Compound	System	Method	Remark	Energy change of the surface reaction, each species adsorbed on its own [eV]
the reaction ring-C5* → CCCCC* on Ru(10-15)	ring-C5: a ring of bare carbon atoms	r²SCAN+rVV10//rev-vdW-DF2	not checked against measurements	-2.08
Mo(OH)(ads) → Mo(ads) + OH(ads) on Mo(110)	-	r²SCAN+rVV10//rev-vdW-DF2	this method puts whole depositions too far uphill	-0.44